Simulation summary

SnMoS₄ in #187, P = 0.5 GPa
functional: rev-vdW-DF2
atomic volume: 19.7 Å³/atom

CoPdNi₂Ge₄ in #6, -3.6% (001) biaxial strain, out-of-plane dimension fixed
functional: GGA-PBE
density of electronic states g(E) within roughly 0.2 eV on either side of the Fermi level: 0.304 states/eV per atom

CsRb₃I₂Br₂ in #139
functional: HSE06@PBE
theoretical minimum vertical band gap: 4.747 eV

SnSi₂O₆ in #5, uniaxially strained by -1.5% along [100]
functional: GGA-PBEsol
energy difference ΔE with respect to the unstrained lattice: 0.368 meV per atom
uniaxial stress σ (positive in tension): -0.577 GPa

Pb₄FeTaO₈ in #65
functional: GGA-PBEsol
atomic volume: 14.3 Å³/atom

Ga₇P₆As in #160, +6.75% shear, axes [0001] and [11̄00]
functional: PET-MAD-S 1.6 (machine-learned potential)
energy difference ΔE with respect to the unstrained lattice: 12.88 meV per atom
shearing stress (τ): 3.045 GPa

TiHf₂NbO₈ in #3
functional: SCAN
net spin moment: 0.08 μ_B/atom

CuCo₂Ni in #25, +1.12% shear, axes [100] and [001]
functional: EAM (force field)
energy difference ΔE with respect to the unstrained lattice: 0.279 meV per atom
shearing stress (τ): 0.707 GPa

Al₃PAs₂ in #119
functional: HSE06@PBE
theoretical minimum vertical band gap: 2.537 eV

Hf₂ZrSe₆ in #164, +0.8% (0001) biaxial strain
functional: SevenNet-0+D3(BJ) (machine-learned potential)
energy difference ΔE with respect to the unstrained lattice: 1.105 meV per atom
average in-plane stress (σ_xx + σ_yy)/2 (tensile > 0): 0.917 GPa

LiNbO₃ in #12
functional: PBE0@PBE
theoretical minimum vertical band gap: 6.444 eV
measured: LiNbO3 (R3c): smallest direct gap = 4.3 eV (single crystal, 298 K, direct transition)

thortveitite-type In₂Si₂O₇, +2.25% (100) biaxial strain
functional: GGA-PBE
energy difference ΔE with respect to the unstrained lattice: 8.342 meV per atom
average in-plane stress (σ_xx + σ_yy)/2 (tensile > 0): 4.965 GPa

CrFeCoSi in F-43m, at 10 GPa
functional: DFT-LDA
remark: doubtful
atomic volume: 10.1 Å³/atom

niningerite (MgS), uniaxially strained by -1.5% along [001]
functional: RPBE
theoretical VBM–CBM gap: 2.80 eV

ordered GaP₀.₆Sb₀.₄ in #160
functional: r²SCAN
ρ: 4.835 g cm⁻³
average nearest-neighbour interatomic distance: 2.428 Å
unit-cell parameter a: 4.049 Å
c: 49.71 Å
average Ga-site bond length (4 nearest neighbors): 2.485 Å

Zn₃S₂Se in #156, +1.2% (0001) biaxial strain
functional: GGA-PBEsol
energy difference ΔE with respect to the unstrained lattice: 2.515 meV per atom
average in-plane stress (σ_xx + σ_yy)/2 (tensile > 0): 1.763 GPa